Calculated properties

## an extra Rh atom in amorphous MoN, relaxed from the largest voids, mean over sites
r2SCAN results
remark: this method missed its lab check; a learned potential made the glass; the glass settled further at some sites; some hops end in hardly any well; single hops understate the barrier to diffusion
barrier of the easiest single hop: 1.13 eV
solution energy at the easiest hop's saddle (against bulk Rh): 1.94 eV

## an extra Al atom in amorphous W4N, relaxed from the largest voids, mean over sites
PBEsol on r2SCAN geometries results
remark: the same calculation in r2SCAN missed its lab check; a learned potential made the glass; other atoms move most in some hops; single hops understate the barrier to diffusion
barrier of the easiest single hop: 1.28 eV
solution energy at the easiest hop's saddle (against bulk Al): 1.83 eV

## Rh atom inserted into amorphous Ti₃₅Al₁₅N₅₀, optimized from starting points in the largest free-volume pockets, avg. over sites
PBEsol on r2SCAN geometries results
remark: the same calculation in r2SCAN missed its lab check; a learned potential made the glass; single hops understate the barrier to diffusion
barrier of the easiest single hop: 1.09 eV
solution energy at the easiest hop's saddle (against bulk Rh): 1.76 eV

## W atom inserted into amorphous MoN, optimized from starting points in the largest free-volume pockets, avg. over sites
PBEsol on r2SCAN geometries results
remark: the same calculation in r2SCAN missed its lab check; a learned potential made the glass; other atoms move most in some hops; some hops end in hardly any well; single hops understate the barrier to diffusion
barrier of the easiest single hop: 1.27 eV
solution energy at the easiest hop's saddle (against bulk W): 1.51 eV

## Ga atom inserted into amorphous Ta₄N₅, optimized from starting points in the largest free-volume pockets, avg. over sites
PBEsol on r2SCAN geometries results
remark: the same calculation in r2SCAN missed its lab check; a learned potential made the glass; the glass settled further at some sites; some hops end in hardly any well; other atoms move most in some hops; some hops don't start from their lowest state; single hops understate the barrier to diffusion
barrier of the easiest single hop: 1.08 eV
solution energy at the easiest hop's saddle (against bulk Ga): 1.95 eV

## W atom inserted into amorphous Ru₅₀Zr₅₀, optimized from starting points in the largest free-volume pockets, avg. over sites
RPBE on r2SCAN geometries results
remark: the same calculation in r2SCAN missed its lab check; a learned potential made the glass; other atoms move most in some hops; single hops understate the barrier to diffusion
barrier of the easiest single hop: 0.93 eV

## an extra Ta atom in amorphous W4N, relaxed from the largest voids, mean over sites
r2SCAN results
remark: this method missed its lab check; a learned potential made the glass; single hops understate the barrier to diffusion
barrier of the easiest single hop: 2.82 eV
solution energy at the easiest hop's saddle (against bulk Ta): 3.13 eV

## Ir atom inserted into amorphous Ta₅₀N₃₂O₁₈, optimized from starting points in the largest free-volume pockets, avg. over sites
PBEsol on r2SCAN geometries results
remark: the same calculation in r2SCAN missed its lab check; a learned potential made the glass; the glass settled further at some sites; single hops understate the barrier to diffusion
barrier of the easiest single hop: 1.67 eV
solution energy at the easiest hop's saddle (against bulk Ir): 2.47 eV

## an extra Ir atom in amorphous W50Si20N30, relaxed from the largest voids, mean over sites
r2SCAN results
remark: this method missed its lab check; a learned potential made the glass; single hops understate the barrier to diffusion
barrier of the easiest single hop: 1.40 eV
solution energy at the easiest hop's saddle (against bulk Ir): 1.79 eV

## Mo atom inserted into amorphous W₂N, optimized from starting points in the largest free-volume pockets, avg. over sites
r2SCAN results
remark: this method missed its lab check; a learned potential made the glass; the glass settled further at some sites; some hops end in hardly any well; single hops understate the barrier to diffusion
barrier of the easiest single hop: 1.17 eV
solution energy at the easiest hop's saddle (against bulk Mo): 1.79 eV

## Ag atom inserted into amorphous Ru₇₀Ta₃₀, optimized from starting points in the largest free-volume pockets, avg. over sites
r2SCAN results
remark: this method missed its lab check; a learned potential made the glass; single hops understate the barrier to diffusion
barrier of the easiest single hop: 1.78 eV

## Mo atom inserted into amorphous W₂C, optimized from starting points in the largest free-volume pockets, avg. over sites
r2SCAN results
remark: this method missed its lab check; a learned potential made the glass; single hops understate the barrier to diffusion
barrier of the easiest single hop: 2.55 eV
solution energy at the easiest hop's saddle (against bulk Mo): 3.34 eV

## Au atom inserted into amorphous TiSi, optimized from starting points in the largest free-volume pockets, avg. over sites
PBEsol on r2SCAN geometries results
remark: the same calculation in r2SCAN missed its lab check; a learned potential made the glass; single hops understate the barrier to diffusion
barrier of the easiest single hop: 0.95 eV
solution energy at the easiest hop's saddle (against bulk Au): 1.37 eV

## Si atom inserted into amorphous Ti₃₈B₂₅N₃₇, optimized from starting points in the largest free-volume pockets, avg. over sites
r2SCAN results
remark: this method missed its lab check; a learned potential made the glass; some hops don't start from their lowest state; single hops understate the barrier to diffusion
barrier of the easiest single hop: 1.73 eV
solution energy at the easiest hop's saddle (against bulk Si): 2.66 eV

## Zr atom inserted into amorphous Ta₂N, optimized from starting points in the largest free-volume pockets, avg. over sites
r2SCAN results
remark: this method missed its lab check; a learned potential made the glass; other atoms move most in some hops; the glass settled further at some sites; single hops understate the barrier to diffusion
barrier of the easiest single hop: 2.49 eV
solution energy at the easiest hop's saddle (against bulk Zr): 1.83 eV

## an extra Na atom in amorphous Cu50Ta50, relaxed from the largest voids, mean over sites
RPBE on r2SCAN geometries results
remark: the same calculation in r2SCAN missed its lab check; a learned potential made the glass; some hops end in hardly any well; single hops understate the barrier to diffusion
barrier of the easiest single hop: 0.99 eV

## an extra Ru atom in amorphous TaN, relaxed from the largest voids, mean over sites
r2SCAN results
remark: this method missed its lab check; a learned potential made the glass; some hops end in hardly any well; single hops understate the barrier to diffusion
barrier of the easiest single hop: 1.61 eV
solution energy at the easiest hop's saddle (against bulk Ru): 2.39 eV

## Ga atom inserted into amorphous W₂N, optimized from starting points in the largest free-volume pockets, avg. over sites
r2SCAN results
remark: this method missed its lab check; a learned potential made the glass; some hops end in hardly any well; the glass settled further at some sites; single hops understate the barrier to diffusion
barrier of the easiest single hop: 1.11 eV
solution energy at the easiest hop's saddle (against bulk Ga): 1.41 eV

## an extra La atom in amorphous Ta2N, relaxed from the largest voids, mean over sites
PBEsol on r2SCAN geometries results
remark: the same calculation in r2SCAN missed its lab check; a learned potential made the glass; other atoms move most in some hops; the glass settled further at some sites; single hops understate the barrier to diffusion
barrier of the easiest single hop: 1.97 eV
solution energy at the easiest hop's saddle (against bulk La): 2.70 eV

## Ga atom inserted into amorphous Ta₃₆Si₁₄N₅₀, optimized from starting points in the largest free-volume pockets, avg. over sites
r2SCAN results
remark: this method missed its lab check; a learned potential made the glass; the glass settled further at some sites; single hops understate the barrier to diffusion
barrier of the easiest single hop: 1.55 eV
solution energy at the easiest hop's saddle (against bulk Ga): 2.48 eV

## Rh atom inserted into amorphous Zr₄₁Si₁₁N₄₈, optimized from starting points in the largest free-volume pockets, avg. over sites
PBEsol on r2SCAN geometries results
remark: the same calculation in r2SCAN missed its lab check; a learned potential made the glass; single hops understate the barrier to diffusion
barrier of the easiest single hop: 1.04 eV
solution energy at the easiest hop's saddle (against bulk Rh): 0.80 eV

## Be atom inserted into amorphous WN, optimized from starting points in the largest free-volume pockets, avg. over sites
RPBE on r2SCAN geometries results
remark: the same calculation in r2SCAN missed its lab check; a learned potential made the glass; the glass settled further at some sites; single hops understate the barrier to diffusion
barrier of the easiest single hop: 0.81 eV
solution energy at the easiest hop's saddle (against bulk Be): 0.24 eV

## Re atom inserted into amorphous Ta₃₆Si₁₄N₅₀, optimized from starting points in the largest free-volume pockets, avg. over sites
r2SCAN results
remark: this method missed its lab check; a learned potential made the glass; the electronic state varies in some hops; the glass settled further at some sites; single hops understate the barrier to diffusion
barrier of the easiest single hop: 1.70 eV
solution energy at the easiest hop's saddle (against bulk Re): 2.65 eV

## an extra V atom in amorphous WN, relaxed from the largest voids, mean over sites
RPBE on r2SCAN geometries results
remark: the same calculation in r2SCAN missed its lab check; a learned potential made the glass; single hops understate the barrier to diffusion
barrier of the easiest single hop: 1.29 eV
solution energy at the easiest hop's saddle (against bulk V): 0.53 eV

## In atom inserted into amorphous WN, optimized from starting points in the largest free-volume pockets, avg. over sites
r2SCAN results
remark: this method missed its lab check; a learned potential made the glass; the glass settled further at some sites; other atoms move most in some hops; single hops understate the barrier to diffusion
barrier of the easiest single hop: 2.15 eV
solution energy at the easiest hop's saddle (against bulk In): 4.06 eV

## Re atom inserted into amorphous TaN, optimized from starting points in the largest free-volume pockets, avg. over sites
PBEsol on r2SCAN geometries results
remark: the same calculation in r2SCAN missed its lab check; a learned potential made the glass; the glass settled further at some sites; single hops understate the barrier to diffusion
barrier of the easiest single hop: 2.00 eV
solution energy at the easiest hop's saddle (against bulk Re): 3.03 eV

## an extra Nb atom in amorphous Ta2N, relaxed from the largest voids, mean over sites
PBEsol on r2SCAN geometries results
remark: the same calculation in r2SCAN missed its lab check; a learned potential made the glass; other atoms move most in some hops; the glass settled further at some sites; single hops understate the barrier to diffusion
barrier of the easiest single hop: 2.41 eV
solution energy at the easiest hop's saddle (against bulk Nb): 1.95 eV

## an extra Al atom in amorphous W50Si20N30, relaxed from the largest voids, mean over sites
r2SCAN results
remark: this method missed its lab check; a learned potential made the glass; the glass settled further at some sites; single hops understate the barrier to diffusion
barrier of the easiest single hop: 1.40 eV
solution energy at the easiest hop's saddle (against bulk Al): 1.17 eV

## an extra W atom in amorphous Ru80P20, relaxed from the largest voids, mean over sites
r2SCAN results
remark: this method missed its lab check; a learned potential made the glass; some hops don't start from their lowest state; single hops understate the barrier to diffusion
barrier of the easiest single hop: 1.44 eV

## Cu atom inserted into amorphous Ta₇₅Si₂₅, optimized from starting points in the largest free-volume pockets, avg. over sites
RPBE on r2SCAN geometries results
remark: the same calculation in r2SCAN missed its lab check; a learned potential made the glass; some hops don't start from their lowest state; single hops understate the barrier to diffusion
barrier of the easiest single hop: 0.87 eV
solution energy at the easiest hop's saddle (against bulk Cu): 1.67 eV

## Bi atom inserted into amorphous W₂N, optimized from starting points in the largest free-volume pockets, avg. over sites
PBEsol on r2SCAN geometries results
remark: the same calculation in r2SCAN missed its lab check; a learned potential made the glass; some hops end in hardly any well; some hops don't start from their lowest state; single hops understate the barrier to diffusion
barrier of the easiest single hop: 3.41 eV
solution energy at the easiest hop's saddle (against bulk Bi): 4.94 eV

## an extra Ti atom in amorphous W2N, relaxed from the largest voids, mean over sites
RPBE on r2SCAN geometries results
remark: the same calculation in r2SCAN missed its lab check; a learned potential made the glass; other atoms move most in some hops; the glass settled further at some sites; a lower path may be missing; single hops understate the barrier to diffusion
barrier of the easiest single hop: 1.78 eV
solution energy at the easiest hop's saddle (against bulk Ti): 0.30 eV